Computed values

When HfZr₄V₂N₇ [Cm, no. 8] (+2% isotropic strain within the (001) plane) is calculated with DFT (PBEsol), the distance from hafnium to the furthest atom in its first coordination sphere is 2.335 angstrom and the out-of-plane strain normal to (001) is -1.205 %.
We ran DFT (PBEsol) on HfZr3O8 [Amm2] (+1.5% uniaxial strain along [100]) and found that its distance from hafnium to the furthest atom in its first coordination sphere is 2.074 angstrom and its ⟨ε⊥⟩ is -0.493 %.
When Mg3Hf2O7 [Cmc21] (+4.5% biaxial strain in the (001) plane) is calculated with DFT (r2SCAN), the distance from hafnium to the furthest atom in its first coordination sphere is 2.153 angstrom and the out-of-plane strain normal to (001) is -3.940 %.
We ran DFT-LDA on HZO [Pmmn, no. 59] (+0.8% isotropic strain within the (001) plane) and found that its distance from hafnium to the furthest atom in its first coordination sphere is 2.324 angstrom and its out-of-plane strain normal to (001) is -0.330 %.
We ran DFT (PBEsol) on Hf₄Zr₃Sn [Pmm2, no. 25] and found that its distance from hafnium to the furthest atom in its first coordination sphere is 3.192 angstrom.
When Hf₃Ti₅N₈ [Pmmm, no. 47] (ε_[100] = +1.6%, uniaxial) is calculated with DFT (PBE), the distance from hafnium to the furthest atom in its first coordination sphere is 2.225 angstrom and the ⟨ε⊥⟩ is -0.251 %.
We ran DFT (PBE) on Hf₂TiMoSi₂ [P2₁/m, no. 11] (+1.2% isotropic strain within the (010) plane) and found that its distance from hafnium to the furthest atom in its first coordination sphere is 3.113 angstrom and its out-of-plane strain normal to (010) is -1.285 %.
When hafnium titanate [Pc, no. 7] (-0.8% isotropic strain within the (001) plane) is calculated with DFT (PBEsol), the distance from hafnium to the furthest atom in its first coordination sphere is 2.243 angstrom and the out-of-plane strain normal to (001) is 0.775 %.
When HfTiNi₂Si₄ [Pm, no. 6] (ε_[100] = -1%, uniaxial) is calculated with DFT (PBE), the distance from hafnium to the furthest atom in its first coordination sphere is 3.041 angstrom and the ⟨ε⊥⟩ is 0.362 %.
When HfWO₅ [Pmn2₁, no. 31] (at 2.5 GPa) is calculated with DFT (PBE), the distance from hafnium to the furthest atom in its first coordination sphere is 2.114 angstrom and the dilatation ΔV/V is -1.512 %.
When ErHfC₄ [Pmmm, no. 47] (+1.5% isotropic strain within the (010) plane) is calculated with DFT (PBEsol), the distance from hafnium to the furthest atom in its first coordination sphere is 2.394 angstrom and the out-of-plane strain normal to (010) is -0.838 %.
When Hf₄ZrN₅ [Immm, no. 71] (+1% isotropic strain within the (001) plane) is calculated with DFT (r2SCAN), the distance from hafnium to the furthest atom in its first coordination sphere is 2.287 angstrom and the out-of-plane strain normal to (001) is -0.740 %.
When HfNbTi₂O₈ [Pmmm, no. 47] (+2% isotropic strain within the (100) plane) is calculated with DFT (PBE), the distance from hafnium to the furthest atom in its first coordination sphere is 2.110 angstrom and the out-of-plane strain normal to (100) is -1.355 %.
We ran DFT (PBE) on Hf₂TiVN₄ [P2/m, no. 10] (-0.8% isotropic strain within the (001) plane) and found that its distance from hafnium to the furthest atom in its first coordination sphere is 2.221 angstrom and its out-of-plane strain normal to (001) is 0.556 %.
When SnHfS3 [Pnma] (-3% uniaxial strain along [010]) is calculated with DFT (PBEsol), the distance from hafnium to the furthest atom in its first coordination sphere is 2.551 angstrom and the ⟨ε⊥⟩ is 0.841 %.
When HfPtSe4 [P2/m] (-2% biaxial strain in the (100) plane) is calculated with PBE+D3(BJ), the distance from hafnium to the furthest atom in its first coordination sphere is 2.653 angstrom and the out-of-plane strain normal to (100) is 1.784 %.